Calculated properties

Compound  Symmetry  System  Functional  Result
Sr₂NiAgSi₆  Amm2, orthorhombic  -  HISS  density of states within about 0.4 eV of the Fermi energy 0.239 states/eV per atom
Mo₃SnS₇Te  P3m1, trigonal  +1% [1-100] uniaxial strain  rVV10  density of states within about 0.4 eV of the Fermi energy 0.119 states/eV per atom; strain energy 0.953 meV per atom; σ (uniaxial, tension positive) 1.485 GPa
W₂Al  I4/mcm, tetragonal  -  rev-vdW-DF2  density of states within about 0.4 eV of the Fermi energy 0.681 states/eV per atom
half-Heusler MgPtSb  -  -  MN12-SX  density of states within about 0.4 eV of the Fermi energy 0.329 states/eV per atom